Q: What does transition-state theory on optB88-vdW//r2SCAN+rVV10 give for bis(ethylcyclopentadienyl)ruthenium adsorbed on a full inhibitor layer of chlorotrimethylsilane (bound by SiMe3Cl → SiC3H9* + Cl*; 2.2 per nm²), less one molecule per cell, on bare (100) face of TiN (1.78 nm² supercell) (remark: not checked against measurements; with estimated vibrations)?
A: The Arrhenius activation energy of molecular desorption at 250 °C is 1.58 eV, the log10 of the molecular desorption rate constant in s⁻¹ at 150 °C is -0.6, the log10 of the molecular desorption rate constant in s⁻¹ at 250 °C is 3.0 and the log10 of the molecular desorption rate constant in s⁻¹ at 350 °C is 5.5.

Q: What does LAK give for hexagonal La5Pb3P in #193 (at the r2SCAN equilibrium geometry) (remark: its Fermi surface is small, so slight doping could change this greatly)?
A: The average carrier speed at the Fermi level is 2.00 ×10⁵ m/s.

Q: What does HSE06 give for a regular Si-O bond near the boundary between an amorphous SiO2 layer and its amorphous InGaZnO4 underlayer (model 2) (2.1 Å into the amorphous SiO2 from interface 1, total charge 0, reaction: Si-O + a free H atom → Si• + H-O) (remark: one path at one site in one model; an end point may not be fully relaxed; a higher saddle may be missing; more than one step, with one saddle converged; the path dips below its end; not checked against measurements)?
A: The reverse activation energy is 0.52 eV.

Task: estimate the PBEsol result for ZnO (wurtzite), Ca content 25% of cation sites ((0001) film, equibiaxial strain -1%, one SQS realization, cell contents Zn36Ca12O48) (remark: the same calculation in HSE06 missed its lab check).
Answer: theoretical band gap (counting any defect levels) 1.43 eV

Task: estimate the ωB97M-V/SMD//B3LYP-D4 result for the aqueous Si(OSiH3)2(OH)-OH + H3PO4 reaction (Si–O cleavage, SiO2 cluster model) (associative pathway, 3 additional explicit waters, etchant concentration 1 mol/L) (remark: this method missed its lab check).
Answer: electronic energy of the pre-reaction complex with respect to the separated reactants -53.6 kJ/mol, TS1 electronic energy relative to the free reactants (Si-O bond forms) -25.1 kJ/mol, electronic energy of formation of the first intermediate (adduct) from the isolated reactants -30.9 kJ/mol, electronic energy of the second transition state (hydrogen transfer) with respect to the isolated reactants -11.9 kJ/mol, relative electronic energy of the second intermediate (adduct, separated reactants set to zero) -24.5 kJ/mol and ΔEel of the Si–O bond-breaking transition state TS3 vs. separated reactants -13.8 kJ/mol

Task: estimate the rev-vdW-DF2 result for the sublimation 1/2 Al2(StBu)6(s) → AlC12H27S3(g) (molecular crystal, space group P-1, 1 formula unit per primitive cell, an ordered model of a disordered crystal) (remark: this method missed its lab check on differences between like compounds; this functional's sublimation energies depend on the pseudopotentials).
Answer: static energy of sublimation ΔE_sub, phonons and molecular vibrations excluded 172.6 kJ/mol and heat of sublimation at 298 K (approximated as static energy − 2RT) 167.6 kJ/mol

Task: estimate the r2SCAN+rVV10 result for SiF4/C54-TiSi2(001), clean surface (associative (non-dissociative) adsorption at 0.64 nm⁻²) (remark: the thin slab distorts; the surface is metastable, as it has a lower form; a bond of the surface opens).
Answer: Bader net charge on the adsorbed molecule or its fragments -0.97 e and Φ(with adsorbate) − Φ(without adsorbate) 0.61 eV

Q: What does transition-state theory on ωB97M-V//r2SCAN+rVV10 give for the reaction O-H* + Ru(tmm)(CO)3 → O-Ru(CO)3(tmm·H)* (Ru(tmm)(CO)3 = tricarbonyl(trimethylenemethane)ruthenium) at a full inhibitor layer of butylphosphonic acid (bound by BuPO3H2 + OH* → PC4H10O3* + H2O; 3.4 per nm²) on amorphous SiO2 with 4.1 OH per nm² (1.45 nm² cell, gas at 10 Pa) (remark: not checked against measurements; a structure isn't fully relaxed; from a constrained structure, not a true saddle; one patch of a glass that a learned potential made; the slab has a lower form; with estimated vibrations)?
A: The common logarithm of the forward reaction rate coefficient (per second, from the adsorbed state) at 250 °C is -19.6.